Calculations on Na2RuRhGa4 [P4/mmm] with DFT (PBEsol) yield a magnetic moment per atom of 0.0 Bohr magnetons per atom.
Calculations on cubic ordered Ga0.25Al0.75Sb [P-43m, no. 215] with HSE06 hybrid DFT yield a calculated lowest direct bandgap of 1.34 eV.
With r2SCAN meta-GGA, we obtain for a (100) slab of tetragonal Fe2MnSi [P42/mmc, no. 131] a specific surface energy of 2.1 J/m².
Calculations on monoclinic BaSrAl2Ge2N6 [Pc, no. 7] with HSE06 hybrid DFT yield a calculated lowest direct bandgap of 4.16 eV, a calculated band gap with SOC of 4.13 eV, a volumetric mass density of 5.26 g/cc and an E_hull (compound itself excluded from the hull) of 16 meV atom⁻¹.
With DFT (PBEsol), we obtain for orthorhombic Cr16SiB15 [Amm2, no. 38] a shear modulus G of 213 GPa and an elastic modulus of 519 GPa.
With an estimate of Ce³⁺'s light (r2SCAN+U ΔSCF and a learned potential's force constants, scaled to measurement), we obtain for cubic gadolinium oxide [Ia-3, no. 206] an estimated Ce³⁺ 5d–4f photoluminescence (PL) energy of 1.89 eV.
Calculations on MgZn7Ge4O16 [P2] with r2SCAN meta-GGA yield an E_form of -1.9 eV per atom.
Calculations on tetragonal AlZr2O4(AsO4) [I-4, no. 82] with HSE06 hybrid DFT yield a calculated lowest direct bandgap of 5.50 eV.
With r2SCAN meta-GGA, we obtain for cubic perovskite BaMoO3 [Pm-3m] a bulk modulus B of 184 GPa.
Calculations on tetragonal V4WC4 [I4/m, no. 87] with r2SCAN meta-GGA yield a magnetic moment per atom of 0.0 Bohr magnetons per atom.
With r2SCAN meta-GGA, we obtain for tetragonal NaCa12BiSn4Te18 [P4/mmm, no. 123] a shear modulus G of 25 GPa and an elastic modulus of 62 GPa.
With r2SCAN+rVV10, we obtain for SnTcSb10As12Te36 [Pm] a magnetic moment per atom of 0.0 Bohr magnetons per atom.
With r2SCAN meta-GGA, we obtain for LaCoSn2 [Cmcm] a magnetic moment per atom of 0.0 Bohr magnetons per atom.
With r2SCAN meta-GGA, we obtain for tetragonal TiWC [P4/nmm, no. 129] an E_form of -0.6 eV per atom.
With r2SCAN meta-GGA, we obtain for tetragonal CuTi8Sn7F48 [P4/mmm, no. 123] a magnetic moment per atom of 0.0 Bohr magnetons per atom.
With r2SCAN meta-GGA, we obtain for tetragonal Ta9O21(AsO4) [I-4, no. 82] a volumetric mass density of 7.41 g/cc, an E_hull (compound itself excluded from the hull) of -18 meV atom⁻¹ and an atomization energy per atom of 7.09 eV per atom.
With r2SCAN meta-GGA, we obtain for tetragonal Pd9Zn9Si2 [I4mm, no. 107] a shear modulus G of 34 GPa and an elastic modulus of 95 GPa.
Calculations on triclinic MgTi7V7O24(SO4) [P1, no. 1] with r2SCAN+U (remark: the magnetic order is undecided) yield a highest magnetic moment on any atom of 2.21 μB, a magnetisation μ_0M of 0.33 T and an E(lowest non-FM order) − E(FM) of 0.0 meV per magnetic atom.
With r2SCAN meta-GGA, we obtain for a (010) slab of orthorhombic ZrCuSi [Pnma, no. 62] a specific surface energy of 2.1 J/m².
Calculations on cubic CuV4S8 [F-43m, no. 216] (nonmagnetic calculation) with r2SCAN meta-GGA yield an E_form of -0.9 eV per atom.
With r2SCAN meta-GGA, we obtain for Ni4Ge3P9 [R-3] a V/N of 15 A^3/atom.
Calculations on hexagonal Ag3Be6O6(BO3) [P-62m, no. 189] with HSE06 hybrid DFT yield a magnetic moment per atom of 0.0 Bohr magnetons per atom.
With r2SCAN+rVV10, we obtain for a (0001) slab of trigonal Mg11(CN2)9(OH)2Cl2 [P-3m1, no. 164] a semi-local DFT ionization potential (IP) of 2.87 eV and a semilocal EA of 0.74 eV.
Calculations on trigonal ordered In0.25Ga0.75Te [P3, no. 143] with r2SCAN+rVV10 yield an E_form of -0.4 eV per atom.
With r2SCAN meta-GGA, we obtain for rhombohedral Tl23Cd(P2O7)6 [R3, no. 146] a magnetic moment per atom of 0.0 Bohr magnetons per atom.
Calculations on NaCaMgCo2Ge2 [P4/nmm] with r2SCAN+rVV10 (remark: the magnetic order is undecided) yield a highest magnetic moment on any atom of 0.56 μB, a magnetisation μ_0M of 0.00 T, a spin polarization ratio at the Fermi energy (absolute value) of 0.00 % and an E(lowest non-FM order) − E(FM) of -2 meV per magnetic atom.
With r2SCAN meta-GGA, we obtain for the (103) surface of ZnGa2GeN4 [I-42m] a specific surface energy of 2.4 J/m².
With r2SCAN meta-GGA, we obtain for interstitial He in LaAsO4 [I41/amd] a net spin moment change of the simulation cell after inserting one helium atom of 0.00 μB.
Calculations on rhombohedral CsYTe2 [R-3m, no. 166] with r2SCAN+rVV10 yield an E_form of -1.7 eV per atom.
Calculations on a (11-1) slab of monoclinic vanadium dioxyfluoride [Cc, no. 9] with r2SCAN+rVV10 yield a specific surface energy of 0.6 J/m².
Calculations on Ag2MgSiS4 [I-42m] with r2SCAN meta-GGA yield a volumetric mass density of 3.80 g/cc, an E_hull (compound itself excluded from the hull) of 29 meV atom⁻¹ and an atomization energy per atom of 3.75 eV per atom.
With r2SCAN+rVV10, we obtain for 1T-germanium ditelluride [P-3m1, no. 164] a volumetric mass density of 6.40 g/cc, an E_hull (compound itself excluded from the hull) of 128 meV atom⁻¹, an atomization energy per atom of 2.94 eV per atom and a N(E_F) of 0.61 per eV per atom.